According to DFT-PBE, Ag1 Ba1 Bi1 [P$\bar{6}$m2] has a lowest q = 0 optical phonon frequency ν$_{opt}$ (minus sign if imaginary) of 37.34 cm⁻¹.
At the SevenNet-l3i5 (machine-learned potential) level, HfSn2TiO8 [C2/m] shows a lowest q = 0 optical phonon frequency ν$_{opt}$ (minus sign if imaginary) of 101.4 cm⁻¹.
According to PET-MAD-S 1.6 (machine-learned potential), B3 In5 N8 [Cmm2] has a lowest q = 0 optical phonon frequency ν$_{opt}$ (minus sign if imaginary) of -298.8 cm⁻¹.
When unstrained Cs2PtCl6 (cubic I1_1, Fm-3m) is measured, the refractive index is 1.757 (at 589 nm). According to DFT-PBEsol, vacancy-ordered double perovskite cesium chloroplatinate (+1.5% biaxial strain in the (001) plane, other dimensions held) has a lowest q = 0 optical phonon frequency ν$_{opt}$ (minus sign if imaginary) of 45.22 cm⁻¹, a one-third of the trace of the high-frequency dielectric tensor of 3.150 and a mean long-wavelength refractive index of 1.775.
At the PET-OMat-S (machine-learned potential) level, As1 Ga3 N4 [P3m1] (lattice fixed to that of InGa$_3$N$_4$) shows a lowest q = 0 optical phonon frequency ν$_{opt}$ (minus sign if imaginary) of 64.88 cm⁻¹.
At the PET-OMAD-S (machine-learned potential) level, ZrHf4N5 [Immm] shows a lowest q = 0 optical phonon frequency ν$_{opt}$ (minus sign if imaginary) of 107.6 cm⁻¹.
According to DFT (r2SCAN), hexagonal CdS (under +6.75% shear between [11$\bar{2}$0] and [0001]) has a lowest q = 0 optical phonon frequency ν$_{opt}$ (minus sign if imaginary) of 42.30 cm⁻¹.
At the Stillinger-Weber (force field) level, Cd2 Hg1 Se1 Te2 [I$\bar{4}$m2] shows a lowest q = 0 optical phonon frequency ν$_{opt}$ (minus sign if imaginary) of 53.89 cm⁻¹.
At the SevenNet-l3i5 (machine-learned potential) level, Nb1 Si6 V1 W1 [P2] shows a lowest q = 0 optical phonon frequency ν$_{opt}$ (minus sign if imaginary) of 97.14 cm⁻¹.
At the DFT-PBEsol level, tetragonal rutile SnO$_2$ ((001)-plane biaxial strain: +1.2%) shows a lowest q = 0 optical phonon frequency ν$_{opt}$ (minus sign if imaginary) of 113.9 cm⁻¹.
When SiO2 (P3221) is measured, the electronic permittivity is 2.4 (α-quartz), the refractive index is 1.55 (quartz, rounded) and the size of the birefringence is 0.0091 (quartz, single crystal, at 600 nm). According to DFT (LDA), α-quartz SiO2 [P3221] has a lowest q = 0 optical phonon frequency ν$_{opt}$ (minus sign if imaginary) of 127.4 cm⁻¹, a one-third of the trace of the high-frequency dielectric tensor of 2.529, a mean long-wavelength refractive index of 1.590 and a birefringence (n$_e$ − n$_o$) of 0.010.
According to DFT-PBE, Ba2OTe [R-3m] (-0.75% biaxial strain in the (11-20) plane) has a lowest q = 0 optical phonon frequency ν$_{opt}$ (minus sign if imaginary) of -50.27 cm⁻¹.